| Compound | System | Functional | Remark | Reaction threshold energy from thermochemistry at 0 K [eV] |
|---|---|---|---|---|
| dissociative electron capture by gaseous POBr3 to give POBr2 + Br⁻ | - | ωB97M-V//ωB97X-D3(BJ) | not checked against measurements | -0.47 |
| gas-phase dissociative ionization e⁻ + SnMe(NH2)3 → SnMe(NH2)2 + NH2⁺ + 2 e⁻ | - | B2GP-PLYP-D3(BJ)//ωB97X-D3(BJ) | not checked against measurements | 14.21 |
| gas-phase ion-pair formation e⁻ + AlBr3(OMe2) → AlBr2(OMe2)⁺ + Br⁻ + e⁻ | - | PBE0-D3(BJ)//ωB97X-D3(BJ) | not checked against measurements | 7.11 |
| gas-phase DI channel e⁻ + IrOBr3 → 2e⁻ + IrBr3⁺ + O | - | PBE0-D3(BJ)//ωB97X-D3(BJ) | not checked against measurements; a ground state's spin is unsure | 12.91 |
| gas-phase dissociative ionization e⁻ + BF3(py) → BF3⁺ + pyridine + 2 e⁻ | py: pyridine | B2GP-PLYP-D3(BJ)//ωB97X-D3(BJ) | not checked against measurements | 16.44 |
| the gas-phase dissociative electron attachment e⁻ + La(OMe)3 → La(OMe)2⁻ + OCH3 | - | ωB97M-V//ωB97X-D3(BJ) | not checked against measurements | 4.03 |
| gas-phase dissociative ionization e⁻ + Si(allyl)H3 → SiH3⁺ + allyl + 2 e⁻ | - | r2SCAN-D4//ωB97X-D3(BJ) | not checked against measurements | 11.01 |
| the gas-phase dissociative electron attachment e⁻ + In(NCO)2 → In(NCO) + NCO⁻ | - | ωB97M-V//ωB97X-D3(BJ) | not checked against measurements | -1.79 |
| dissociative electron capture by gaseous CF3SH to give CF2SH + F⁻ | parent molecule: trifluoromethanethiol | CCSD(T)//ωB97X-D3(BJ) | not checked against measurements | 1.84 |
| the gas-phase ion-pair formation e⁻ + ScBr2(NH2) → ScBr(NH2)⁺ + Br⁻ + e⁻ | - | CCSD(T)//ωB97X-D3(BJ) | not checked against measurements | 7.91 |
| gas-phase dissociative ionization e⁻ + Ta(OEt)5 → Ta(OEt)4⁺ + OEt + 2 e⁻ | - | B2GP-PLYP-D3(BJ)//ωB97X-D3(BJ) | not checked against measurements; a structure keeps a stray imaginary mode | 8.73 |
| the gas-phase dissociative electron attachment e⁻ + W(CO)2(PH3) → W(CO)2⁻ + PH3 | - | r2SCAN-D4//ωB97X-D3(BJ) | not checked against measurements | 0.38 |
| gas-phase Co(CO)(NO)(OH2)⁺ production via e⁻ + Co(CO)2(NO)(OH2) → Co(CO)(NO)(OH2)⁺ + CO + 2e⁻ | - | r2SCAN-D4//ωB97X-D3(BJ) | not checked against measurements | 8.63 |
| the gas-phase dissociative electron attachment e⁻ + BiCl2 → BiCl + Cl⁻ | - | PBE0-D3(BJ)//ωB97X-D3(BJ) | not checked against measurements | -0.74 |
| SnClBr2⁻ formation by electron attachment to gas-phase SnClBr3 with loss of a neutral bromine atom | - | CCSD(T)//ωB97X-D3(BJ) | not checked against measurements | -1.09 |
| the gas-phase dissociative ionization e⁻ + AlPhCl2 → AlCl2⁺ + Ph + 2 e⁻ | - | CCSD(T)//ωB97X-D3(BJ) | not checked against measurements | 11.91 |
| gas-phase dissociative ionization e⁻ + BMe2I → BMeI + CH3⁺ + 2 e⁻ | - | ωB97M-V//ωB97X-D3(BJ) | not checked against measurements | 14.27 |
| gas-phase dissociative electron attachment e⁻ + HiPr-amd → CH3CHNHC(CH3)NCH(CH3)2 + CH3⁻ | parent molecule: N,N'-diisopropylacetamidine | B2GP-PLYP-D3(BJ)//ωB97X-D3(BJ) | not checked against measurements | 3.44 |
| the gas-phase dissociative electron attachment e⁻ + Se(NCO)2 → Se(NCO)⁻ + NCO | - | PBE0-D3(BJ)//ωB97X-D3(BJ) | not checked against measurements | -0.03 |
| the gas-phase dissociative ionization e⁻ + RuCpEt(CO)2 → RuEt(CO)2 + Cp⁺ + 2 e⁻ | - | ωB97M-V//ωB97X-D3(BJ) | not checked against measurements | 12.06 |
| gas-phase ion-pair formation e⁻ + AlMe2(OPh) → AlMe(OPh)⁺ (rearranged) + CH3⁻ + e⁻ | - | ωB97M-V//ωB97X-D3(BJ) | not checked against measurements | 9.81 |
| gas-phase ion-pair formation e⁻ + SnCl3(NMe2) → SnCl3⁻ + NMe2⁺ + e⁻ | - | B2GP-PLYP-D3(BJ)//ωB97X-D3(BJ) | not checked against measurements; a ground state's spin is unsure; the ion is taken intact, though it has a lower isomer | 7.21 |
| the gas-phase dissociative electron attachment e⁻ + RuF5 → RuF4⁻ + F | - | r2SCAN-D4//ωB97X-D3(BJ) | not checked against measurements | -0.98 |
| the gas-phase dissociative electron attachment e⁻ + Si(CH2tBu)Cl3 → SiCl3 + CH2tBu⁻ | - | B2GP-PLYP-D3(BJ)//ωB97X-D3(BJ) | not checked against measurements | 3.78 |